Computed values

We ran r2SCAN on r2SCAN+rVV10 geometries on a surface Ir atom (bonded to 9 Ir, and to O of the adsorbate; 0.1 Å above the adsorbate-free surface's top heavy atom; one of 3 alike) beside the adsorbed product of the step OH* → O* + H* (earlier: OH is adsorbed alone) on bare Ir(111) (coverage 0.98 per nm²) (remark: the product may have lower forms) and found that its Ir Bader charge (ground state) is 0.19 e and its q_Bader(Ir) with the core hole (hole charge included) is 0.03 e.